First-principles data

TASK run on undercoordinated C site (three Si neighbors, one dangling bond) to which S has been added near the boundary between SiO2 and the polar planes of 4H-SiC, 1.0 Å into the 4H-SiC from interface 2, the C face, (000-1), of 4H-SiC against SiO2 (remark: one site in one model; shallow levels aren't counted; a lower structure may be missing) finished: stable charge state at the VBM of 4H-SiC = 1 e, thermodynamically stable charge state with the Fermi level at the 4H-SiC CBM = -1 e